DFT results

monoclinic Ta2VO15As3 [P2/c] was studied in r²SCAN+D4, where its net spin moment equals 0.0 μB/atom.
triclinic Ga2MoTiGe2 [P-1] was studied in r2SCAN, where its net spin moment equals 0.0 μB/atom.
tetragonal Pt3Ru4 [I4/mmm] was studied in r2SCAN, where its net spin moment equals 0.0 μB/atom.
Within r2SCAN, monoclinic Zn3Ni4Ge [C2/m] is found to have a net spin moment of 0.0 μB/atom.
cubic ReMoWTa [F-43m] was studied in r2SCAN, where its net spin moment equals 0.0 μB/atom.
rhombohedral Mo2Ag6O9 [R-3m] was studied in r2SCAN, where its net spin moment equals 0.0 μB/atom.
Within r2SCAN, tetragonal Pt4CsGe4 [I4/m] is found to have a net spin moment of 0.0 μB/atom.
Within r2SCAN, monoclinic Bi8Ge3O18 [Cc] is found to have a net spin moment of 0.0 μB/atom.
Within r2SCAN, tetragonal TaPa [P4/nmm] is found to have a net spin moment of 0.0 μB/atom.
Within r²SCAN+rVV10, GeNb4S8 [P63/mmc] is found to have a net spin moment of 0.0 μB/atom.
Within r2SCAN, tetragonal La3AsS2 [I4/mmm] is found to have a net spin moment of 0.0 μB/atom.
Within HSE06+D3, tetragonal Cd3As2S8 [P-4n2] is found to have a net spin moment of 0.0 μB/atom.
Within r2SCAN, rhombohedral CaSrBN2Cl [R3m] is found to have a net spin moment of 0.0 μB/atom.
Within PBEsol, tetragonal Pt4Sb [I4/m] is found to have a net spin moment of 0.0 μB/atom.
forsterite (Mg2SiO4) was studied in r2SCAN, where its net spin moment equals 0.0 μB/atom.
Li2O2 [P-62m] was studied in r2SCAN, where its net spin moment equals 0.0 μB/atom.
Ba3Cu2Ge2O3 [I4/mmm] was studied in r²SCAN+rVV10, where its net spin moment equals 0.0 μB/atom.
Within r2SCAN, orthorhombic SnRhCa [Pnma] is found to have a net spin moment of 0.0 μB/atom.
Within r2SCAN, orthorhombic BeSiAs2 [Pmc21] is found to have a net spin moment of 0.0 μB/atom.
orthorhombic Bi2CaSe4 [Imma] was studied in r2SCAN, where its net spin moment equals 0.0 μB/atom.
Within HSE06, monoclinic BiLiO3 [C2/m] is found to have a net spin moment of 0.0 μB/atom.
Within r²SCAN+rVV10, rhombohedral Th2BCl2 [R-3m] is found to have a net spin moment of 0.0 μB/atom.
Within r2SCAN, orthorhombic Th3Si4 [Immm] is found to have a net spin moment of 0.0 μB/atom.
Mg4Bi3 [P-3m1] was studied in r²SCAN+rVV10, where its net spin moment equals 0.0 μB/atom.
Within r2SCAN, tetragonal Mo2Ta5C5 [I4/mmm] is found to have a net spin moment of 0.0 μB/atom.
Within r2SCAN, monoclinic Na2Ca3H2P2O8 [P21/c] is found to have a net spin moment of 0.0 μB/atom.
triclinic Sn5Zn12Si7N24 [P1] was studied in r²SCAN+rVV10, where its net spin moment equals 0.0 μB/atom.
triclinic TcAg24Sb7O31F [P1] was studied in r2SCAN (remark: the magnetic order is undecided), where its net spin moment equals 0.0 μB/atom.
Within r²SCAN+rVV10, orthorhombic InPtTe [Pbca] is found to have a net spin moment of 0.0 μB/atom.
Within HSE06, rhombohedral MnSrO3 [R-3m] is found to have a net spin moment of 0.0 μB/atom.
Within r2SCAN, cubic NbZrSrBaO6 [F-43m] is found to have a net spin moment of 0.0 μB/atom.
monoclinic Sc14K4S21 [C2/m] was studied in r2SCAN, where its net spin moment equals 0.0 μB/atom.